GGA-PBEsol gives PdNi2Pt2 (Cm) a Ni–neighbour distance averaged over the 12 closest atoms of 2.649 Å and a Pd–neighbour distance averaged over the 12 closest atoms of 2.660 Å.